- three-step CpNiNO/O2/CH3OH thermal ALD process for Ni on a Ni(111) surface, doses: 10 Pa for 2 s then 100 Pa for 10 s then 100 Pa for 10 s, with 5 s purges: a mean-field microkinetic model on rev-vdW-DF2 (worse than guessing on published processes) (remark: this model missed its lab check; may miss an oxide, with no Hubbard U; the model has no sink for the precursor's carbon, so any that stays limits growth; saturation is unsure, as dense layers rebuild the surface; no growth of Ni, with solid NiO favoured; that may be false, as this functional puts deposition too far uphill) net number of Ni atoms deposited per unit area per cycle at 100 °C 0.00 atoms/nm²